1. rhombohedral Hg7Se2Te5 (#160): Stillinger-Weber (force field) elastic tensor component C44 13.83 GPa, Poisson's ratio from the Hill-averaged bulk and shear moduli 0.346, v_L (polycrystal) 2.828 km/s, transverse elastic wave velocity in the polycrystal 1.373 km/s, Debye characteristic temperature from elastic data 144.6 K